Simulation summary

We ran DFT (LDA) on Be-substituted m-phase ZrO2 (P21/c) with a Be cation fraction of 9.38% and a compensating O-vacancy fraction of 4.69% (stress-free, Zr29Be3O61 SQS supercell, one configuration) (remark: not checked against measurements) and found that its mean electronic dielectric constant is 4.99. We ran DFT (LDA) on tetragonal (P42/nmc) HfO2 with Y on 6.25% of the cation sites and compensating vacancies on 1.56% of the O sites (clamped to the polar phase's (111) plane at +3% biaxial strain, in its own lowest orientation, one quasi-random Hf30Y2O63 cell) (remark: not checked against measurements; the tetragonal cell is distorted, and is tetragonal only on average) and found that its mean electronic dielectric constant is 5.05. When t-phase (P42/nmc) HfO2 with Y and Ti dopants on 12.5% and 6.25% of the cation sites and compensating vacancies on 3.12% of the O sublattice (stress-free, Hf26Y4Ti2O62 SQS supercell, one configuration) is calculated with DFT (LDA) (remark: not checked against measurements; the tetragonal cell is distorted, and is tetragonal only on average), the mean electronic dielectric constant is 5.16. When aluminum- and fluorine-doped tetragonal HfO2 (space group P42/nmc) with Al on 6.25% of the cation sites and F on 3.12% of the anion sites (stress-free, Hf30Al2O62F2 SQS supercell, one configuration) is calculated with DFT (LDA) (remark: not checked against measurements; the cell is held, and may deform if free), the mean electronic dielectric constant is 5.02. We ran r2SCAN+rVV10 on Gd-doped, O-deficient tetragonal ZrO2 (P42/nmc) with Gd on 6.25% of cation sites and compensating vacancies on 1.56% of O sites (on a (111) polar-phase template at -3% epitaxial strain, in its own energetically favored orientation, one Zr30Gd2O63 quasirandom configuration) (remark: not checked against measurements; the tetragonal cell is distorted, and is tetragonal only on average) and found that its mean electronic dielectric constant is 4.91. When Mg-doped, O-deficient tetragonal HfO2 (P42/nmc) with Mg on 3.12% of cation sites and compensating vacancies on 1.56% of O sites (on a (111) polar-phase template at +3% epitaxial strain, in its own energetically favored orientation, one Hf31MgO63 quasirandom configuration) is calculated with DFT-PBEsol (remark: not checked against measurements; the tetragonal cell is distorted, and is tetragonal only on average), the mean electronic dielectric constant is 4.96. We ran r2SCAN+rVV10 on tetragonal (P42/nmc) Hf0.5Zr0.5O2 with Ta on 6.25% of the cation sites and N on 3.12% of the anion sites (stress-free, one quasi-random Hf15Zr15Ta2O62N2 cell) (remark: not checked against measurements; the cell is held, and may deform if free) and found that its mean electronic dielectric constant is 5.05. When polar orthorhombic (Pca21) HfO2 with In on 6.25% of the cation sites and Ta on 6.25% of the cation sites (stress-free, one quasi-random Hf28In2Ta2O64 cell) is calculated with DFT-r2SCAN (remark: not checked against measurements), the mean electronic dielectric constant is 4.75.